We ran DFT-HSE06 on Si-site B (B_{Si}) in α-quartz SiO2 (charge 0, spin 1/2, about C1 symmetry, nucleus: O with 1 Si at 1.66 Å, with the most spin) and found that its ¹⁷O HFC principal value Aii (lowest in magnitude) is 94.8 MHz, its ¹⁷O A-tensor eigenvalue of intermediate magnitude is 96.3 MHz, its largest-magnitude principal value of the ¹⁷O hyperfine tensor is -309 MHz and its core-polarization contribution to the ¹⁷O isotropic hyperfine coupling constant is 113 MHz.